| Crystal | Case | Theory | Remark | Core-level Hf 4f7/2 binding energy (from the vacuum level of the adsorbate-free surface, calibrated to one measured line) [eV] |
|---|---|---|---|---|
| hydroxylated monoclinic HfO2(-111), with 2.3 terminal OH, 2.3 bridging OH and 2.3 H2O per nm² | surface Hf atom (bonded to 6 O, and to O of the adsorbate; 1.9 Å below the adsorbate-free surface's top heavy atom) beside the adsorbed product of the step O-H* + Ti(OiPr)4 → O-Ti(OiPr)3* + iPrOH, coverage 0.76 per nm² | r²SCAN ΔSCF on r²SCAN+rVV10 geometries | its lab check passed, but had no case like this; its calibration, in a metal, may not carry over; the product may have lower forms; less sure for a transition metal in a compound | 20.93 |